Simulation summary

reaction AlH3* + CuI* → AlH3I* + Cu* on Cu(111); harmonic transition-state theory on RPBE//rev-vdW-DF2 (remark: close to its periodic image, so may depend on the cell's size; the barrier may be too low, as DFT didn't follow the whole path; a lower minimum lies just before the saddle; no saddle was found on the path); log10(k_f/s⁻¹) at 200 °C, per site at unit coverages 9.4; log10(k_f/s⁻¹) at 300 °C, per site at unit coverages 10.1; log10(k_f/s⁻¹) at 400 °C, per site at unit coverages 10.6
isolated neutral H–Cl diatomic system, lowest electronic state found, head-on collision, vs. center-of-mass energy; scalar-relativistic MP2 (remark: not checked against measurements); internuclear separation at closest approach for E = 1 eV 0.883 Å; internuclear separation at closest approach for E = 3 eV 0.841 Å; internuclear separation at closest approach for E = 10 eV 0.745 Å; internuclear separation at closest approach for E = 30 eV 0.605 Å; internuclear separation at closest approach for E = 100 eV 0.4147 Å; internuclear separation at closest approach for E = 300 eV 0.2432 Å
clean (100)-oriented TaC surface, surface C atom (bonded to 5 Ta; level with the surface's top heavy atom; one of 13 alike); r2SCAN on r2SCAN+rVV10 geometries; C Bader charge (ground state) -1.81 e; C Bader charge (core-hole state, incl. hole charge) -1.79 e
α-aluminum(III) oxide (No. 167), O-site As (As_O), charge 0, spin 1/2, about C2 symmetry, nucleus: Al with 6 O at 1.86 to 1.97 Å, 4.72 Å from the atom with the most spin, mean of 2 alike; r2SCAN on HSE06 geometries (remark: the isotropic part lacks core polarization); isotropic component of the aluminum-27 hyperfine interaction 14.4 MHz; b(²⁷Al) = (A_∥ − A_iso)/2 1.47 MHz
4H-carborundum, W interstitial (W_i), 4H polytype, charge +1, spin 1/2, about C3v symmetry, nucleus: W with 6 C at 2.19 to 2.31 Å and 6 Si at 2.21 to 2.55 Å, part of the defect and with the most spin; PBEsol on HSE06 geometries; net unpaired spin inside the atomic Voronoi polyhedron 0.450 electrons
low-density a-InGaZnO4 (ρ = 5.24 g/cm³), O atom (bonded to 1 In, 1 Ga and 1 Zn at 1.87 to 2.24 Å), pristine structure from quench run 5; r2SCAN (remark: such values missed their lab check; a learned potential made the glass); ¹⁷O C_Q 4.75 MHz; asymmetry η_Q of the quadrupole coupling tensor 0.67
C4OsSc3 (No. 71), r2SCAN-relaxed structure, a < b < c; r2SCAN; a-axis ρ₀λ figure of merit in the constant-mean-free-path approximation 28.9 ×10⁻¹⁶ Ω m²; ρλ along the b axis at constant λ 8.68 ×10⁻¹⁶ Ω m²; c-axis ρ₀λ figure of merit in the constant-mean-free-path approximation 57.8 ×10⁻¹⁶ Ω m²; ρλ product (constant mean free path, from the direction-averaged conductivity) 18.0 ×10⁻¹⁶ Ω m²
OH⁻-mediated cleavage of the Si–O bond of Si(OH)2-O in cyclic Si(OH)2O(SiH2O), a molecular model of strained SiO2, in water, 3 additional explicit water molecules, 1 M etchant, associative mechanism; ωB97M-V/SMD//B3LYP-D4 (remark: this method missed its lab check); electronic energy ΔE of the prereaction complex referenced to the free reactants -105.3 kJ/mol; ΔE‡_el (separated reactants → TS1, Si-O bond formation) -68.8 kJ/mol; electronic energy of INT1 (adduct) relative to the isolated reactants -69.3 kJ/mol; electronic energy of TS2 (H transfer) relative to the separated reactants -63.4 kJ/mol; relative electronic energy of the second intermediate (adduct, separated reactants set to zero) -72.6 kJ/mol; E_rel of TS3 (2 H transfers, electronic energy, zero at isolated reactants) -67.4 kJ/mol
surface reaction SiCl3I* → SiCl3* + I* on the Si-terminated IrSi(011) surface (axes b < a < c); harmonic transition-state theory on RPBE//rev-vdW-DF2; log10 of the reverse rate constant in s⁻¹ at 300 °C, per site at unit coverages -3.7; log10 of the reactive sticking coefficient at 300 °C -10.6
sublimation Ga2(C2H7N2)2(Me)4(s) → Ga2(C2H7N2)2(Me)4(g) (C2H7N2 has SMILES CN(C)[NH-]), P-1 molecular crystal with 1 formula unit in the primitive unit cell; rev-vdW-DF2 (remark: this method missed its lab check on differences between like compounds; this functional's sublimation energies depend on the pseudopotentials); energy of sublimation in the static-lattice approximation 99.9 kJ/mol; ΔH_subl at T = 298 K 94.4 kJ/mol; static sublimation energy without molecular relaxation 104.1 kJ/mol; energy of the gas-phase optimised molecule relative to the isolated molecule in its crystal conformation -4.2 kJ/mol
wurtzite Al0.75Sc0.25N alloyed with La at 16.7% of the cation sites, (0001) thin film under 0% biaxial strain, one quasirandom Al28Sc12La8N48 supercell; r2SCAN+rVV10 (remark: not checked against measurements); v_L along c at constant D 7.63 km/s
Rh(hfac)(CO)2/H2O thermal ALD process for Rh on Rh(111), doses: 10 Pa for 2 s then 100 Pa for 10 s, with 5 s purges, hfac: hexafluoroacetylacetonate; a mean-field microkinetic model on optB88-vdW//rev-vdW-DF2 (worse than guessing on published processes) (remark: this model missed its lab check; the model has no sink for the precursor's carbon, so any that stays limits growth); ALD window lower temperature limit, 50–400 °C scan 300 °C
substitutional S on the Ni site at the Σ5(210)[001] symmetric tilt grain boundary of CsCl-type NiAl, 1.36 solute atoms/nm²; r2SCAN (remark: not checked against measurements); ΔE_seg, most stable site, referenced to the like site in bulk NiAl (negative for binding) -1.49 eV
shorted MIM structure with rhodium-terminated RhAl(001) plates and a (001)-oriented P4mm BaTiO3 insulator, 17 cation layers, TiO2-terminated, CsCl-type RhAl strained to match the film, abrupt interfaces, single domain; HSE06 band edges on the r2SCAN+rVV10 line-up (remark: this method missed its lab check; the electrode is strained by up to 5.7%; carriers spilled into the film in r2SCAN+rVV10, so barriers and fields reflect a pinned band edge, not the interface); conduction-band offset from the electrode Fermi level (P away from the interface) 0.64 eV; φ_Bn at the interface where P points from the film into the electrode 0.13 eV; Φ_p (P pointing away from the interface) 2.68 eV; E_F − E_V at the interface that the polarisation points towards 3.19 eV
diamond cubic elemental silicon, Zn at a substitutional site complexed with the H interstitial (Zn_Si–H_i), charge 0, spin 1/2, about C1 symmetry, nucleus: Si with 3 Si at 2.32 to 2.36 Å and 1 Zn at 2.37 Å, 4.0 Å from the atom with the most spin; r2SCAN on HSE06 geometries (remark: probably depends on the cell's size; the isotropic part lacks core polarization); ²⁹Si a_iso -33.7 MHz; A_dip(²⁹Si) (A∥ = A_iso + 2A_dip) -14.5 MHz
pseudomorphic Ag overlayer on bare θ-TaN(0001)-Ta; r2SCAN+rVV10 (remark: this method missed its lab check on wetting; the slab's magnetism may be an artefact); ΔE_f (ML 1) per atom vs. unstrained bulk metal, negative for wetting -0.53 eV; energy change per atom on transferring metal from its unstrained bulk to monolayer 2 -0.18 eV; energy change per atom on transferring metal from its unstrained bulk to monolayer 3 -0.01 eV; Δγ for the first monolayer, bulk-metal reference -1.15 J m⁻²; −E_ads per atom for the first monolayer, relative to free atoms (positive = bound) 3.70 eV
Pd_5 cluster on α-cristobalite SiO2(101) with 4.9 single silanols per nm², lowest-energy isomer identified, without surface reaction; PBEsol (remark: the same calculation in r2SCAN+rVV10 missed its lab check; may include a change of the surface itself; rests on an intact structure that is metastable against reacting with the surface; a cluster changed between flat and heaped in this method; the flat form isn't level); energy to split into supported clusters of 3 and 2 atoms 2.37 eV
hydrogen interstitial close to the amorphous Al2O3/amorphous SiO2 interface, depth of 0.3 Å in amorphous SiO2 from interface 2, 1 O neighbor(s) in charge state +1, 1 Al neighbor(s) in charge state -1; HSE06 (remark: one site in one model; a metastable level; a lower state of another sort isn't counted; the H stays a proton, with its electrons on the stack's own atoms; its depth differs with its charge; this method missed its lab check; includes rebonding); ε_vert(0→-1) − E_VBM(a-Al2O3) 5.86 eV; E_relax after vertical transition (0 → -1) 3.38 eV; ε_vert(-1→0) − E_VBM(a-Al2O3) 0.16 eV; E_relax after vertical transition (-1 → 0) 2.33 eV; mass-weighted displacement ΔQ between charge states 0 and -1 10.5 amu^½ Å
disilicon dinitride oxide (Si2ON2) (No. 36), Ni interstitial (Ni_i); G0W0 from r2SCAN + r2SCAN relaxation energies (remark: a lower state may be missing; less sure for a partly filled d or f shell; the host's gap may be too narrow; not converged with the cell's size; not checked against measurements); E(0/+) - E_VBM 4.78 eV
hydrogen interstitial defect in amorphous In-Ga-Zn oxide of metal composition In:Ga:Zn = 1:1:2, independent structural model 5 with 162 atoms; HSE06 (relaxed in HSE06) (remark: a learned potential made the glass; not checked against measurements; the RPA puts such levels lower in energy); E_c − E(+1/-1) between the ground-state sites of the two charge states (q = -1: hydride only) -0.88 eV; energy separation E_C − E_T for the +1/-1 transition between the lowest-energy sites of the two charge states -0.72 eV
gas-phase ion-pair formation e⁻ + InCl(OEt) → In(OEt)⁺ + Cl⁻ + e⁻; r2SCAN-D4//ωB97X-D3(BJ) (remark: not checked against measurements); thermodynamic energy threshold E_thr at 0 K 6.82 eV
GaEt3 adsorbed on Ru(0001), with a full layer of H in fcc hollows, coverage 0.99 per nm², intact; r2SCAN+rVV10 (remark: not checked against measurements); energy of adsorption, negative when adsorption is favorable -0.85 eV
gas-phase reaction Ru(chd)(CO)2 + Si(OOH)(OSiH3)3 → RuH(OOSi(OSiH3)3)(chd)(CO)2, second reactant: a molecular model of a hydroperoxide; surface modeled: silica; chd: 1,3-cyclohexadiene; PW6B95-D3(BJ)//ωB97X-D3(BJ) (remark: not checked against measurements; a species has a lower, rearranged form); Δ_rH(298 K) -36.9 kJ/mol
rutile tin(IV) oxide, Sn-site Ti (Ti_Sn); r2SCAN; no. of unpaired e⁻ (charge +1) 1; no. of unpaired e⁻ (charge 0) 0.0
amorphous phase of In-Ga-Zn-O with 3:1:2 cation stoichiometry, O atom (bonded to 1 In, 1 Ga and 2 Zn at 1.87 to 2.20 Å) (the lower in coupling of 2 such), pristine structure from quench run 6; r2SCAN with semicore states (remark: such values missed their lab check; a learned potential made the glass); ¹⁷O C_Q -2.09 MHz
clean TiN (100) facet, reaction [C4H9S]* + Ru(dmbd)(CO)3 → [C4H9S]Ru(dmbd)(CO)2* + CO (Ru(dmbd)(CO)3 = tricarbonyl(2,3-dimethylbutadiene)ruthenium) at a full inhibitor layer of butanethiol (bound by BuSH → C4H9S* + ½ H2; 5.6 per nm²), in-plane cell area 1.78 nm², pressure of the gas 10 Pa; transition-state theory on rev-vdW-DF2//r2SCAN+rVV10 (remark: not checked against measurements; from a constrained structure, not a true saddle; its electronic state is in doubt; the reference layer relaxed to a lower form; with estimated vibrations); k_B T² d ln k/dT for the reaction from the adsorbed state at 250 °C 5.45 eV; decadic logarithm of the rate coefficient in s⁻¹ for reaction out of the adsorbed state at 250 °C -41.4
Mo(110) surface with a 1/2 ML (2×1) oxygen overlayer in threefold sites, C atom (bonded to 3 H and C; 2.5 Å above the adsorbate-free surface's top heavy atom) of intact adsorbed acetylacetone (enol), adsorbed at an areal density of 0.89/nm²; r2SCAN ΔSCF on r2SCAN+rVV10 geometries (remark: its lab check passed, but had no case like this; at best metastable, as a reacted form is lower); C 1s core-level binding energy (CLBE, Fermi-level reference, aligned to one measured peak) 284.95 eV
Ca2MgPt2 (Immm); RPBE (remark: not checked against measurements); Sharvin conductance per unit area through the (001) plane 0.374 ×10¹⁵ S/m²; Sharvin conductance per unit area through the (100) plane 0.495 ×10¹⁵ S/m²; Sharvin conductance per unit area through the (010) plane 0.541 ×10¹⁵ S/m²; Sharvin conductance per unit area through the (110) plane 0.524 ×10¹⁵ S/m²; Sharvin conductance per unit area through the (101) plane 0.499 ×10¹⁵ S/m²; Sharvin conductance per unit area through the (011) plane 0.512 ×10¹⁵ S/m²
CH2OH on the Si-terminated PtSi(011) surface (axes b < a < c); r2SCAN+rVV10//rev-vdW-DF2 (remark: the same calculation in rev-vdW-DF2 missed its lab check); ΔE_form with CH4, H2O and H2 gases as the energy reference 0.47 eV
reaction Al(CH3CH(CH2)CH3)* + H* → Al* + CH3CH(CH3)CH3* on Al-terminated RuAl(100); harmonic transition-state theory on rev-vdW-DF2 (remark: this method missed its lab check on barriers); log10 of the reverse rate constant in s⁻¹ at 300 °C, per site at unit coverages -1.6
(2×1)-reconstructed Si0.5Ge0.5(100) surface with every dimer atom capped by a single H, recoil ejection of GeH from the surface, kick along the outward normal to the group GeH as a whole, which has 1 Ge-Ge and 2 Ge-Si bonds to the surface and whose Ge lies 1.46 Å below the highest atom, 1.22 nm² cell at 0 K, one trajectory after a recoil of 9.53 eV; r2SCAN molecular dynamics; potential energy change ΔV at 10.32 fs along the trajectory 0.83 eV; potential energy change ΔV at 21.69 fs along the trajectory 2.57 eV; potential energy change ΔV at 35.46 fs along the trajectory 4.43 eV; potential energy change ΔV at 50.18 fs along the trajectory 4.68 eV; potential energy change ΔV at 68.05 fs along the trajectory 5.55 eV; potential energy change ΔV at 88.24 fs along the trajectory 5.91 eV
gas-phase dissociative ionization e⁻ + SiMe2(SiH3) → SiMe(SiH3) + CH3⁺ + 2 e⁻; CCSD(T)//ωB97X-D3(BJ) (remark: not checked against measurements); thermodynamic energy threshold E_thr at 0 K 12.61 eV